Within r2SCAN+rVV10, an O atom (in C10H14IrO4; bonded to C and Ir; one of 3 alike) of the adsorbed product of the step O-H* + Ir(acac)3 → O-Ir(acac)2* + Hacac on hydroxylated monoclinic HfO₂(1̄11) surface (2.3 terminal OH/nm², 2.3 bridging OH/nm²) (coverage 0.76 per nm²) (remark: the product may have lower forms) is found to have a bond length d(O-C) of 1.28 Å, a bond length d(O-Ir) of 1.99 Å and a vertical offset Δz from the highest non-H atom of the pre-adsorption surface of 1.9 Å.